First-principles data

formula & system & method & remark & energy difference ΔE with respect to the AbA BaB stacking order [meV per unit cell] & interlayer spacing d (between the facing atomic planes) [Å] \\
\hline
bilayer of H-WSTe (S-W-Te from the bottom) on WSe2 midway between AbA BaB and AbA CbC stacking & bottom-up stacking notation, uppercase anions, strained into a commensurate 1×1 cell & optB86b-vdW & not checked against measurements; sensitive to the choice of valence shells & 19.83 & 3.217 \\
an antiparallel bilayer of WS2 on MoS2 in AbA AcA stacking & sites lettered from the bottom, anions in capitals, strained to a common lattice & rev-vdW-DF2 & not checked against measurements; sensitive to the choice of valence shells & 68.48 & 3.606 \\
bilayer of WSSe (S-W-Se from the bottom) on MoSSe (S-Mo-Se from the bottom) in AbA AcA stacking & bottom-up stacking notation, uppercase anions, strained into a commensurate 1×1 cell & rev-vdW-DF2 & not checked against measurements; sensitive to the choice of valence shells & 71.01 & 3.681 \\
monolayer MoSe$_2$ capped with one layer of H-WSTe (inner Te, central W, outer S) in the AbA CbC arrangement & bottom-up stacking notation, uppercase anions, strained into a commensurate 1×1 cell & optB86b-vdW & not checked against measurements; sensitive to the choice of valence shells & 39.47 & 3.524 \\